Computed values

| Crystal | Space group | System | Method | WF [eV] |
|---|---|---|---|---|
| V3Mo3Si2 | R32 | (10-14) surface | r²SCAN | 4.11 |
| Mn5B6 | Cmmm | (111) surface | r²SCAN | 4.84 |
| Mg2Pd3Sb | P-3m1 | (10-10) surface | r²SCAN | 4.54 |
| barium copper arsenide BaCu4As2 | R-3m, #166 | (11-20) surface | r2SCAN+rVV10 | 3.57 |